Formula; Case; Theory; Remark; Result
clean Ta(110); "C atom (bonded to 3 H and C; one of 2 alike) of intact adsorbed iPrOH, coverage 0.81 per nm²"; RPBE ΔSCF on r²SCAN+rVV10 geometries; "not checked against measurements; at best metastable, as a reacted form is lower"; core-level C 1s binding-energy shift (relative to C bonded to 3 H and C in gaseous iPrOH, a mean over 2 such atoms, after adding the adsorbate-free surface's work function) -0.54 eV
TiN(111), with a full layer of O in the places of the next N; "band of the skeletal bend at Ti bonded to three N and three O (mixed with the motion of the slab's own bonds; 5 modes per cell), 0.9 nm² cell"; r²SCAN+rVV10; "such values missed their lab check in r2SCAN+rVV10; an idealized termination; less sure, as it couples to atoms that were held"; intensity-weighted mean harmonic frequency 328 cm-1